NaO6Si2V [C2/c, No. 15] by r2SCAN+U and HSE06 → highest polar longitudinal frequency 1165 cm-1
Cs2PO3F [Pnma] by DFT (r2SCAN) → highest polar longitudinal frequency 1200 cm-1
calcium platinum rhodium oxide Ca2PtRhO6 [C2/m, No. 12] by PBEsol+U → highest polar longitudinal frequency 683 cm-1
magnesium mercury selenide MgHgSe2 [I-42d, No. 122] by r2SCAN and r2SCAN+rVV10 → highest polar longitudinal frequency 314 cm-1